Computed values

At the DFT-HSE06 level, Ru3Al2Si in Cmmm, #65 shows an average volume per atom of 13 A^3/atom.